Mn replacing Co at the Σ9 (221) symmetric tilt grain boundary about [1-10] in fluorite-type CoSi2, most energetically favourable site, 1 impurity atom per 1.27 nm²
functional: r2SCAN
remark: a lower, rearranged form isn't counted
shortest Mn-Si distance from the solute: 2.31 Å
shortest Mn-Co distance from the solute: 2.62 Å
Bader charge of the Mn solute: 0.05 e
Hirshfeld magnetic moment of the Mn solute: 1.94 μB
Voronoi volume of the Mn solute: 12.7 Å³